We ran r2SCAN on AuAsO2 (P21/m) (remark: doubtful: it relaxed to a cell whose proportions differ from the given one's by over 8%) and found that its ΔHf is -0.6 eV atom⁻¹.
We ran SOGGA on CdZn3S3Se (R3m) and found that its ΔHf is -0.7 eV atom⁻¹.
When the magnesium zinc cadmium telluride MgZnCd5Te7 (Cm) is calculated with PBEsol, the ΔHf is -0.4 eV atom⁻¹.
When Ti6InSi (P-6m2) is calculated with MACE-MPA-0 (machine-learned potential), the ΔHf is -0.3 eV atom⁻¹.
We ran r2SCAN on Ta2ZrAsP2 (Amm2) and found that its ΔHf is -1.0 eV atom⁻¹.
When CsAgH2I4 (I422) is calculated with LDA, the ΔHf is -0.6 eV atom⁻¹.
We ran optPBE-vdW on the sodium calcium indium bromide NaCa2InBr6 (R3) and found that its ΔHf is -2.0 eV atom⁻¹.
We ran PBEsol on Ag2PbS3 (Cmc21) and found that its ΔHf is -0.1 eV atom⁻¹.